A Si dopant on a Zr site complexed with the O self-interstitial in monoclinic ZrO2 [P2_1/c] (net charge 0 e) was studied in DFT (r2SCAN) (remark: such values missed their lab check), where its O 1s initial-state CLS (binding-energy scale, perfect-crystal reference) of one atom at a distance of 2.8 Å from the defect centre equals -0.67 eV, its O 1s initial-state CLS (binding-energy scale, perfect-crystal reference) of one atom at a distance of 2.9 Å from the defect centre equals -0.56 eV, its O 1s initial-state CLS (binding-energy scale, perfect-crystal reference) of one atom at a distance of 3.2 Å from the defect centre equals 0.02 eV, its O 1s binding energy shift from the defect-free crystal in the initial-state approximation, for one atom 3.4 Å from the defect centre (lower value of 2 site types at this distance) equals -0.12 eV and its initial-state ΔE_B(O 1s) w.r.t. perfect crystal (one atom at r = 3.4 Å from defect center, higher-valued of 2 site types at this r) equals 0.11 eV.